Computed values

Crystal; Space group; System; Functional; Result
Co3IrTaTi; R3m, No. 160; -; DFT-PBEsol; formation energy -0.4 eV per atom
Co5FePd; R3m, No. 160; under uniaxial strain of -0.8% in the [11-20] direction; DFT-PBEsol; mean transverse strain 0.240 %
Sc8Si; I4/mmm, No. 139; -; DFT (r2SCAN); "density of states within about 0.2 eV of the Fermi level 1.629 states/eV per atom; shear modulus (Hill average) 28.38 GPa; Young's modulus (Hill average) 73.80 GPa; elastic constant C11 98.76 GPa; elastic constant C12 28.71 GPa; elastic constant C13 55.43 GPa"
HgMg3N2O; P4/mmm, No. 123; -; DFT-PBEsol; "elastic constant C44 50.86 GPa; Poisson's ratio (Hill average) 0.273; longitudinal speed of sound in a polycrystal 5.729 km/s; transverse speed of sound in a polycrystal 3.200 km/s; elastic Debye temperature 466.0 K"